Nd2Ni2S in R-3m by r²SCAN (remark: 4f levels left out) => theoretical band gap 0.00 eV